DFT results

Calculations on SnSSe (Cm) with PBE+D3 yield an orientationally averaged effective hole mass (harmonic average) of 0.627 mₑ.
Calculations on NaAgLi₂H₈N₄ (C2) with revPBE yield an orientationally averaged effective hole mass (harmonic average) of 1.884 mₑ.
With r2SCAN+rVV10, we obtain for an ultrathin sheet of chromium(III) oxychloride (Pmmn) (1 layer) an orientationally averaged effective hole mass (harmonic average) of 0.887 mₑ and a highest spin moment of any atom of 2.436 Bohr magnetons.
Calculations on In₆Al₅GaP₁₀As₂ (P1) with PBE yield an orientationally averaged effective hole mass (harmonic average) of 0.219 mₑ and an energy of mixing ΔE_mix (reference states: In₃Ga₃P₅As and In₃Al₃P₅As, both in space group Cm) of 0.594 meV atom⁻¹.
Calculations on ScTaO4 (Cmc21) with PBE (remark: doubtful) yield an orientationally averaged effective hole mass (harmonic average) of 1.488 mₑ.
Calculations on KH2OBr3 (Pc) with PBEsol (remark: doubtful) yield an orientationally averaged effective hole mass (harmonic average) of 1.964 mₑ.
With PBE, we obtain for ordered In₀.₆Al₀.₄P (R3m) an orientationally averaged effective hole mass (harmonic average) of 0.253 mₑ.
With PBE+D3(BJ), we obtain for an ultrathin sheet of ordered W₀.₅Mo₀.₅S₂ (Pmmn) (2 layers) an orientationally averaged effective hole mass (harmonic average) of 0.957 mₑ.
Calculations on an ultrathin sheet of W₃S₄Se₂ (Cm) (1 layer) with PBE+D3(BJ) yield an orientationally averaged effective hole mass (harmonic average) of 0.453 mₑ.
Calculations on Sn₂Pb₃Ge₃Te₂Se₆ (Cm) with rVV10 yield an orientationally averaged effective hole mass (harmonic average) of 0.464 mₑ.
Calculations on Sn2GeSiO8 (P-1) with PBEsol yield an orientationally averaged effective hole mass (harmonic average) of 1.421 mₑ and an energy of mixing ΔE_mix (reference states: Ge₃SiO₈ and Sn₃SiO₈, both in space group C2/m) of 12.53 meV atom⁻¹.
With PBE+D3(BJ), we obtain for BeCdSn₂P₄ (I-4) an orientationally averaged effective hole mass (harmonic average) of 0.166 mₑ.